{"formula": "an O vacancy in amorphous In-Zn oxide (In:Zn = 1:3)", "case": "153-atom sample no. 1, Fermi level at the conduction band minimum, against ½O2", "xc": "HSE06", "remark": "a learned potential made the glass; not checked against measurements", "formation plus migration energy for long-range diffusion, from the lowest-energy site, charge state +2 [eV]": 3.05}
{"formula": "a-Ga-Zn-O (Ga:Zn = 2:1) containing an H_i defect", "case": "Δμ = 0 relative to ½H2, EF = CBM, sample 8 with 168 atoms", "xc": "HSE06 (relaxed in HSE06)", "remark": "a learned potential made the glass; the activation energy is too high, to judge by measurements", "formation plus migration energy for long-range diffusion, from the lowest-energy site, charge state +1 [eV]": 1.19}
{"formula": "a-In-Ga-O (In:Ga = 1:2) containing an H_i defect", "case": "Δμ = 0 relative to ½H2, EF = CBM, sample 3 with 180 atoms", "xc": "r2SCAN", "remark": "a learned potential made the glass; the activation energy is too high, to judge by measurements", "formation plus migration energy for long-range diffusion, from the lowest-energy site, charge state +1 [eV]": 0.23}
{"formula": "O vacancy in amorphous Ga–Zn–O with a cation ratio Ga:Zn of 5:1", "case": "Δμ = 0 relative to ½O2, EF = CBM, sample 6 with 174 atoms", "xc": "r2SCAN", "remark": "a learned potential made the glass; not checked against measurements", "formation plus migration energy for long-range diffusion, from the lowest-energy site, charge state +2 [eV]": 4.99}